First-principles data

## orthorhombic Cd4OS3 (No. 31), uniaxial [100] strain of +1.5%
HSE06 hybrid DFT results
calculated lowest direct band-gap energy E_dir: 1.823 eV
E(ε) − E(0): 1.072 meV atom⁻¹
uniaxial stress (tension positive): 0.816 GPa

## Ni2In-type SrF2 (P63/mmc), at 12 GPa
mBJ results
strong-absorption edge at α = 10 × 10⁴ cm⁻¹: 9.631 eV
power reflection coefficient at 589 nm: 4.188 %
n at 589 nm: 1.515
optical extinction coefficient at a wavelength of 589 nm: 0.000
n at 193 nm: 1.596
optical extinction coefficient at a wavelength of 193 nm: 0.000
observed: SrF2 (Fm-3m) at ambient pressure: refractive index 1.44 (nominal over transparency range)

## monoclinic MnO8Rh2Se (No. 10)
PBEsol+DMFT results
calculated band gap: 0.00 eV

## monoclinic As3Ga2In3P2 (No. 8)
MACE-MPA-0 (machine-learned potential) results
remark: without LO-TO splitting
maximum zone-center phonon frequency (no LO-TO splitting): 333 cm-1

## cubic Fe7Ge6Zr4 (No. 229), biaxially strained by +4.5% in the (001) plane
r2SCAN meta-GGA results
density of states within about 0.4 eV of the Fermi energy: 0.696 states/eV per atom
spin polarization P close to the Fermi level: -36.69 %
largest single-site spin moment (m_max): 2.745 Bohr magnetons
E(ε) − E(0): 26.57 meV atom⁻¹
average in-plane normal stress (+ tensile, − compressive): 6.392 GPa

## trigonal Ba2PbTe3 (No. 164)
r2SCAN meta-GGA results
Debye characteristic temperature from elastic data: 173.1 K

## orthorhombic Au5In2 (No. 66)
r2SCAN meta-GGA results
mean atomic volume: 19.2 Å³ per atom

## SrAuNiBiSb (P4/nmm)
PET-OMat-S (machine-learned potential) results
mean atomic volume: 24.3 Å³ per atom

## CsUCuSe3 (Cmcm), +1.5% biaxial strain in the (100) plane
r2SCAN meta-GGA results
largest single-site spin moment (m_max): 2.121 Bohr magnetons

## monoclinic gold(III) chloride (No. 14)
MACE-MPA-0 (machine-learned potential) results
remark: doubtful: it includes the strain energy of another functional's geometry
heat of formation: -0.37 eV per atom
observed: formation enthalpy -118 kJ/mol (monoclinic, 298.15 K)

## CO2 (Pa-3)
G0W0+BSE results
binding energy of the lowest Q = 0 exciton: 4.388 eV
refractive index at λ = 589 nm from the Bethe–Salpeter equation: 1.470
observed: refractive index 1.41 (solid, at 589 nm)

## monoclinic C4HfTaV2 (No. 12)
GGA-PBEsol results
remark: doubtful: the average over energy may be far from the value at the Fermi level itself, and can even change the other way
density of states within about 0.2 eV of the Fermi energy: 0.430 states/eV per atom

## tetragonal MnNi4P3Y2 (No. 115)
GGA-PBEsol results
K0: 157 GPa

## orthorhombic GaN3Sc2 (No. 63), biaxially strained by +3% in the (100) plane
HSE06 hybrid DFT results
calculated band gap: 2.20 eV

## trigonal N2TeTi2 (No. 164)
DFT-LDA results
remark: doubtful: it includes the strain energy of another functional's geometry
heat of formation: -1.47 eV per atom

## InSbS3Se (P1)
HSE06 hybrid DFT results
theoretical density: 3.731 g cm⁻³
mean NN distance: 2.390 Å
lattice constant a: 6.015 Å
cell parameter along the b axis: 6.125 Å
unit cell dimension c: 6.516 Å
mean distance between the antimony site and the 4 closest atoms: 2.379 Å